* the aqueous oxidation of the Ge-Si bond of Ge(GeH3)2(OH)-SiH3 (a cluster model of SiGe) by H2O2, 3 further explicit waters, etchant at 1 mol/L, multistep oxidation: ωB97M-V/C-PCM//B3LYP-D4 (remark: this method missed its lab check; the change with temperature is unreliable; ωB97M-V's barriers for Ge and SiGe are far above those from measured etch rates) log10 of the Eyring rate per bond in s⁻¹ (80 °C, 1 mol/L of etchant) -2.4
* GaAs(110), with one OH on each top Ga and one H on each top As, etch step *Ga + *OH + HF(g) → *Ga-F + H2O(g) (HF turning OH into H2O), 1.35 nm² surface cell: rev-vdW-DF2//r2SCAN+rVV10 (remark: not checked against measurements; the surface is metastable, as it has a lower form) activation barrier (from the adsorbed state) 0.33 eV, transition-state energy (relative to the separated reactants) -0.51 eV, reverse barrier (from the adsorbed products) 0.33 eV, overall barrier (largest rise from any state to a later one, desorption included) 0.46 eV
* H-terminated Si(110) (apart from the reaction site), loss peak (mostly the symmetric Ge-H stretch of GeH3 bonded to Si) in the infrared difference spectrum (after less before, reacting groups only, field normal to the surface, 20 cm-1 line width) of the step GeH3* → GeH* + H2(g) (at two bonded surface atoms (Si-GeH3 and Si-H)), cell area 1.3 nm²: r2SCAN+rVV10 (remark: the product may have lower forms) harmonic wavenumber 2112 cm-1
* a shorted capacitor of tetragonal (P4mm) KNbO3 (001) between Au(001) electrodes, 17 cation planes thick, ending in NbO2, fcc Au strained to fit the film, abrupt single-domain model: LDA on r2SCAN+rVV10 geometries (remark: not checked against measurements; sensitive to the k-mesh; carriers spilled into the film in r2SCAN+rVV10, so barriers and fields reflect a pinned band edge, not the interface) out-of-plane electric field in the film (negative if it opposes the polarization) -0.1 MV/cm
* MoO₂Cl₂* + AlH₂* → AlH₂Cl* + MoO₂Cl* on Mo(110): RPBE//rev-vdW-DF2 (remark: this method puts whole depositions too far uphill) reaction energy (each species adsorbed separately) -0.56 eV
* pristine W(110), reaction Mo(CO)6 → Mo(CO)5* + CO*, 1.13 nm² supercell, gas pressure 10 Pa: transition-state theory on rev-vdW-DF2//r2SCAN+rVV10 (remark: this method missed its lab check on sticking probabilities; from a constrained structure, not a true saddle; with estimated vibrations) log10 of the reverse rate constant in s⁻¹ (250 °C) 7.1, log10 of the reaction probability per collision (250 °C) 0.0
* amorphous In-Ga-O with In:Ga = 2:1, Ga atom (bonded to 4 O; 3.58 Å from the defect) at an O vacancy (charge 0; the missing O was bonded to 3 In and 1 Ga; nearest metals In at 1.7 Å, In at 2.0 Å, Ga at 2.2 Å, In at 2.7 Å and Ga at 3.3 Å): LAK on r2SCAN geometries (remark: such values missed their lab check; a learned potential made the glass; includes a lasting rearrangement of the glass) quadrupole coupling C_Q of ⁷¹Ga 23.0 MHz
* gaseous SeOF4, name: tetrafluorooxoselenium: r2SCAN-D4//ωB97X-D3(BJ) (remark: this method's mean absolute error is over its lab check's limit) adiabatic electron affinity 3.89 eV
* gas-phase reaction Hf(nPr)Cl3 → HfHCl3 + propene: transition-state theory on PBE0-D3(BJ) (remark: not checked against measurements; the saddle lies below the separated products) log10 of the high-pressure rate constant in s⁻¹ (200 °C) -0.3, log10 of the high-pressure rate constant in s⁻¹ (300 °C) 2.1, log10 of the high-pressure rate constant in s⁻¹ (400 °C) 3.7
* the gas-phase reaction Rh(iPr-amd)(C2H4)2 + H2 → RhH(C2H4)2 + HiPr-amd, iPr-amd: N,N'-diisopropylacetamidinato: PBE0-D3(BJ) (remark: not checked against measurements; the saddle lies below the separated products; oxidative addition wasn't searched) activation enthalpy at 298 K (one step, from separated reactants) 59.7 kJ/mol, activation entropy at 298 K and 1 bar (one step, from separated reactants) -123 J/(mol K)
* Al₂O₃ on the cation-terminated (001) face of In₀.₅Ga₀.₅As, As atom (bonded to 2 Ga at 2.42 to 2.49 Å and 2 In at 2.64 to 2.66 Å; 4.0 Å from the defect's centre; 7.8 Å into the In0.5Ga0.5As from the interface) at an As vacancy (charge +1; 7.9 Å into the In0.5Ga0.5As from the interface) in a stack: r2SCAN ΔSCF on HSE06 geometries (remark: atoms' shifts narrowly missed their lab check; one small model of the interface; the alloy is an ordered stand-in) core-level As 3d binding-energy shift (relative to the mean line inside the In0.5Ga0.5As without the defect) 0.40 eV
* amorphous Al₂O₃ surface at a coverage of 7.2 OH per nm², O atom (bonded to S) of intact adsorbed MeSO3H, adsorption density 0.90 nm⁻²: HSE06 ΔSCF on r2SCAN+rVV10 geometries (remark: its lab check passed, but had no case like this; one small patch, and a learned potential made the glass; the surface is metastable, as it has a lower form; at best metastable, as a reacted form is lower) core-level O 1s binding energy (from the vacuum level of the adsorbate-free surface, calibrated to one measured line) 537.74 eV, core-level O 1s binding-energy shift (relative to the substrate's own line) 1.75 eV
* melt-quenched amorphous InGaZnO₄ (quench rate 270 K/ps), In atom (bonded to 5 O; 3.65 Å from the defect) at an O vacancy (charge 0; the missing O was bonded to 1 In, 1 Ga and 1 Zn; nearest metals Ga at 1.6 Å, In at 2.4 Å, Zn at 2.5 Å, Zn at 2.8 Å and In at 3.0 Å): r²SCAN (remark: not checked against measurements; a learned potential made the glass; it may ionize in a larger cell; with the core hole its sign may differ) initial-state In 1s binding-energy shift (relative to its element's mean in the defect-free film) 0.33 eV, initial-state In 1s binding-energy shift (relative to the same atom without the defect) 0.05 eV
* zinc-blende boron monoarsenide, arsenic–hydrogen complex (As_B–Hᵢ), most stable geometry for each charge state: r²SCAN (remark: not checked against measurements) lowest principal value of the elastic dipole (positive if it expands the crystal) (charge -1, Fermi level at the valence band top) 17.1 eV, middle principal value of the elastic dipole (positive if it expands the crystal) (charge -1, Fermi level at the valence band top) 18.6 eV, highest principal value of the elastic dipole (positive if it expands the crystal) (charge -1, Fermi level at the valence band top) 18.6 eV
* reaction Ni(CO)4* → Ni(CO)3* + CO* on Al/Ni-terminated NiAl(110) precovered with 4.3 CO per nm², surface cell area 0.94 nm²: harmonic transition-state theory on RPBE//rev-vdW-DF2 (remark: any barrier to entering the layer is left out; may be too fast, as any rise to the separated fragments isn't counted) log10 of the reaction probability per collision from the gas (300 °C, if the layer doesn't block it) -15.7
* cubic diamond (carbon), aluminum on a lattice site (Al_C), charge +1, spin 1, about C3v symmetry, nucleus: C with 3 C at 1.49 to 1.50 Å and 1 Al at 1.81 Å, with the most spin, mean of 3 alike: HSE (remark: probably depends on the cell's size) principal ¹³C hyperfine value (smallest in size) -0.15 MHz, principal ¹³C hyperfine value (middle in size) -1.35 MHz, principal ¹³C hyperfine value (largest in size) 45.1 MHz, core-polarization part of the isotropic ¹³C hyperfine coupling -18.2 MHz
* oxygen vacancy in 1:2:1 amorphous In-Ga-Zn oxide (In:Ga:Zn cation ratio), simulation cell of 171 atoms, sample ID 2: DD-PBE0 (remark: a learned potential made the glass; not checked against measurements; corrected for the glass's own relaxation) transition level below conduction band (+2/0, between each charge's most stable site) 0.22 eV
* Mg/Zr co-substituted AlN in the layered hexagonal phase, kept flat, with cation-site fractions of 25% and 25%, respectively, fully relaxed, single Al₂₄Mg₁₂Zr₁₂N₄₈ SQS: DFT-LDA (remark: not checked against measurements) energy relative to the wurtzite phase 8.2 meV per formula unit
* metallic rhodium (space group Fm-3m, no. 225), uniaxial strain εzz, z ⊥ (111), εxx = εyy = εxy = 0: r²SCAN (remark: run without spin, though a magnetic state lies lower at the highest stress; past the first instability in r2SCAN) distance between the Rh-Rh neighbours that the load stretches most (at 12% tensile strain) 2.906 Å, distance between the Rh-Rh neighbours that the load stretches most (at 15% tensile strain) 2.962 Å, distance between the Rh-Rh neighbours that the load stretches most (at 18% tensile strain) 3.018 Å, distance between the Rh-Rh neighbours that the load stretches most (at 21% tensile strain) 3.075 Å, distance between the Rh-Rh neighbours that the load stretches most (at 24% tensile strain) 3.132 Å, distance between the Rh-Rh neighbours that the load stretches most (at 27% tensile strain) 3.189 Å
* bare Ir(111) surface, C atom (bonded to H, N and C, and to Ir of the surface; one of 2 alike) of intact adsorbed pyridine, adsorption density 0.98 nm⁻²: r2SCAN+rVV10 bond length C-H 1.09 Å, bond length C-N 1.40 Å, bond length C-C 1.43 Å, bond length C-Ir (to the surface) 2.20 Å, height above the adsorbate-free surface's top heavy atom 2.1 Å
* OH-terminated α-cristobalite SiO₂(101), 4.9 single SiOH/nm², reaction O-Hf(NEt2)3* + H → O-Hf(NEt2)2(NEtCHMe)* + H2 (hydrogen abstraction by a radical; following O-H* + Hf(NEt2)4 → O-Hf(NEt2)3* + HNEt2; the grafted Hf is bonded to one O and one OH of the surface), 1.63 nm² surface cell: r2SCAN+rVV10 (remark: not checked against measurements; no saddle was found) activation barrier (from the start of the path) 0.00 eV, overall barrier (largest rise from any state to a later one, desorption included) 0.05 eV
* ClF3 adsorbed on a free monolayer of MoS2, with one top S in 16 missing, coverage 0.72 per nm², intact: RPBE-D3//r2SCAN+rVV10 (remark: not checked against measurements; at best metastable, as a reacted form is lower in r2SCAN+rVV10) adsorption energy (negative if bound) -0.34 eV
* *C₂H₅ → *CH₃CH + *H on t-WSi₂(112) (tetragonal phase, Si-terminated): r2SCAN+rVV10//rev-vdW-DF2 (remark: the same calculation in rev-vdW-DF2 missed its lab check; the barrier may be too low, as DFT didn't follow the whole path) activation barrier from the adsorbed reactant 1.54 eV
* Cu monomer on Ru(0001) with a quarter of the first-layer atoms replaced by Sb: transition-state theory on r2SCAN+rVV10 with PBEsol's prefactor (remark: not checked against measurements; the slab's magnetism may be an artefact; the added element's arrangement is assumed) rate per path of hopping in the easiest direction (25 °C) 560 s⁻¹, rate per path of hopping in the easiest direction (100 °C) 49000 s⁻¹, rate per path of hopping in the easiest direction (250 °C) 7.9e+06 s⁻¹, rate per path of hopping in the easiest direction (400 °C) 1.3e+08 s⁻¹
* reaction TaO(NH₂)(g) + e⁻ → TaO⁺(g) + NH₂⁻(g) + e⁻: PBE0-D3(BJ)//ωB97X-D3(BJ) (remark: not checked against measurements) thermochemical threshold energy at 0 K 11.38 eV
* monoclinic hafnium dioxide, carbon at the oxygen position (C_O), O site surrounded by 3 Hf atoms averaging 2.08 Å away, m_tot(q = +3) = 1 μB, m_tot(q = +2) = 0 μB: DD-r2SCAN (remark: it has rearranged away from the named sites; one charge is never the lowest (negative U); the spin is unsure; such barriers missed their lab check, and real ones can be far lower) classical capture barrier from the configuration-coordinate curves (electron capture at charge +3) 1.10 eV, Marcus capture barrier (electron capture at charge +3) 0.74 eV
* 4H-carborundum, titanium–vacancy complex (Ti_Si–Vac_Si), 4H polytype, charge -2, spin 1, on the hexagonal site of Si and the quasi-cubic site of Si, about Cs symmetry, nucleus: Si with 4 C at 1.84 to 1.90 Å, 3.7 Å from the atom with the most spin, mean of 2 alike: PBEsol on HSE06 geometries net spin on the atom (in its Voronoi cell) 0.013 electrons
* β-Si₃N₄ (0001) with surface densities of 6.0 nm⁻² for NH₂ and 6.0 nm⁻² for NH, Hf atom (in C4H15HfN4; bonded to 3 N, and to 2 N of the surface) of the adsorbed product of the step N-Hf(NMe2)3* + N2H4 → N-Hf(NMe2)2(NHNH2)* + HNMe2 (earlier: Hf(NMe2)4 binds at N-H and loses NMe2 as HNMe2), adsorption density 0.67 nm⁻²: r2SCAN on r2SCAN+rVV10 geometries (remark: the product may have lower forms) Bader charge of Hf (ground state) 2.40 e, Bader charge of Hf (with the core hole, counting its charge) 2.40 e, adsorbate's gain of Bader electrons with the core hole (which overstates the charge transfer) 0.36
* amorphous phase of In-Ga-Zn-O with 1:1:2 cation stoichiometry, Zn atom (neighbours O at 1.93, 1.94, 1.97 and 2.33 Å; nearest metal Zn at 2.59 Å; 2.06 Å from the defect) at an O vacancy (charge +1; the missing O was bonded to 1 Ga and 3 Zn; nearest metals Ga at 1.8 Å, Zn at 2.1 Å, Zn at 2.2 Å, Zn at 2.2 Å and In at 2.9 Å): r²SCAN (remark: not checked against measurements; a learned potential made the glass; it may ionize in a larger cell; the isotropic part lacks core polarization; this form is never the stable one in HSE06) isotropic ⁶⁷Zn hyperfine coupling 47.4 MHz, principal ⁶⁷Zn hyperfine value (smallest in size) 44.4 MHz, principal ⁶⁷Zn hyperfine value (middle in size) 44.9 MHz, principal ⁶⁷Zn hyperfine value (largest in size) 52.8 MHz
* the second intermediate in the aqueous cleavage of the Si-Si bond of Si(SiH3)(OH)2-SiH3 (a cluster model of silicon) by NH2O⁻, 3 further explicit waters, etchant at 1 mol/L, associative path; at this point: with the bond broken and a new group on the center: ωB97M-V/SMD//B3LYP-D4 intrinsic atomic orbital charge on the central Si 1.50 e, intrinsic atomic orbital charge on the leaving Si -0.28 e
* CH3NCH2 adsorbed on Al/Co-terminated CoAl(110): RPBE//rev-vdW-DF2 (remark: the same calculation in rev-vdW-DF2 missed its lab check) adsorption energy (negative if bound) -0.94 eV, formation energy (against CH4(g), NH3(g) and H2(g)) 2.38 eV
* bare Pt(111), inhibitor layer of acetic acid (bound by AcOH → C2H3O2* + ½ H2), 1.67 nm² cell: rev-vdW-DF2//r2SCAN+rVV10 (remark: r2SCAN+rVV10 missed its lab check on layers' densities and losses) saturation coverage (until sites run out or further molecules gain over 0.5 eV less than the first) 7.2 molecules per nm²